Computed values

Crystal  Symmetry  System  Theory  Result
zinc-blende AlP  F-43m  neutral P vacancy, 54-atom cell  PBE+D3(BJ)  maximum local spin moment 0.183 μB
GeSiO4  Cmmm  (010) surface, 9.2 Å film  PBEsol  electron affinity 5.5 eV